First-principles data

Task: estimate the r2SCAN+rVV10 with HSE06 band edges result for P-421m BaTe3(100) on R-3m Sr3P2O8(0001).
Answer: valence offset (film less substrate) 0.27 eV and conduction offset (film less substrate) -5.88 eV